First-principles data

| Formula | Symmetry | Method | Result |
|---|---|---|---|
| K2BaHgSb2 | Pmc2_1 | HSE06 | calculated E_g (direct) 0.33 eV; calculated band gap with SOC 0.15 eV; calculated minimum vertical band gap in the presence of SOC 0.15 eV |
| Ca2MnIrO6 | P2_1/c | HSE06 | calculated E_g (direct) 1.08 eV |
| Be2GeSiN4 | I-4 | HSE06 | calculated E_g (direct) 4.83 eV; calculated band gap with SOC 4.70 eV |
| CsLaCdTe3 | Cmcm | HSE06 | calculated E_g (direct) 2.45 eV; calculated band gap with SOC 2.15 eV; calculated minimum vertical band gap in the presence of SOC 2.19 eV |
| Ce4NiOS6 | P6_3mc | HSE06 | calculated E_g (direct) 1.24 eV |
| CoSc6Se5 | C2/m | HSE06 | calculated E_g (direct) 0.40 eV |
| Rb2PbCl6 | Fm-3m | HSE06 | calculated E_g (direct) 2.29 eV; calculated band gap with SOC 2.29 eV; calculated minimum vertical band gap in the presence of SOC 2.29 eV |
| C17H15BF2N2O2 | P-1 | HSE06 | calculated E_g (direct) 2.53 eV; calculated band gap with SOC 2.53 eV |
| MnH3C7O3 | P-1 | HSE06 | calculated E_g (direct) 3.87 eV; calculated band gap with SOC 3.86 eV |
| BaCrSeO6 | C2 | HSE06 | calculated E_g (direct) 2.89 eV |
| TlAuHfTe3 | P2_1/m | r2SCAN+rVV10 | calculated E_g (direct) 0.54 eV; calculated band gap with SOC 0.32 eV |
| FrRbAt2 | R-3m | r2SCAN+rVV10 | calculated E_g (direct) 3.39 eV; calculated band gap with SOC 2.56 eV; calculated minimum vertical band gap in the presence of SOC 2.56 eV |